First-principles data

[DD-RSH-CAM] Aurivillius-phase strontium bismuth tantalate in Cmc21, K interstitial defect (K_i) (remark: this charge state isn't settled): nearest-neighbour K–O distance, charge state +1 = 2.55 Å, nearest-neighbour K–O distance, charge state 0 = 2.54 Å
[r2SCAN] cubic scandium oxide in Ia-3, K interstitial defect (K_i) (remark: this charge state isn't settled): nearest-neighbour K–O distance, charge state -1 = 2.32 Å